- wurtzite SiGe (space group No. 186), at 4 GPa: Tersoff (force field) volume 20 Å³/atom
- GaAl3N3As (space group No. 6): MS-PBEl density of states within about 0.2 eV of the Fermi level 0.062 states/eV per atom
- In3Sn2PbSb3 (space group No. 146): GGA-PBEsol formation energy 0.0 eV/atom
- CsBeAs (space group No. 194): evGW0@r2SCAN calculated band gap 1.2 eV